Q: What does PBEsol give for rhombohedral BTO [No. 160] (under an applied pressure of 2.5 GPa)?
A: The theoretical band gap is 2.1 eV.
When BaTiO3 (perovskite) is measured, the band gap is 3.2 eV (approximate, undoped).